Simulation summary

Q: What does HSE06 give for BaZrPd2Sb2 [P-3m1] (under biaxial strain of +3% in the (0001) plane, other dimensions fixed)?
A: The DOS near E_F (about ±0.2 eV) is 0.261 states/eV per atom.

Q: What does r²SCAN give for Hf2Ge [I4/mcm] (+1% uniaxial strain along [001]) (remark: doubtful)?
A: The DOS near E_F (about ±0.2 eV) is 0.361 states/eV per atom.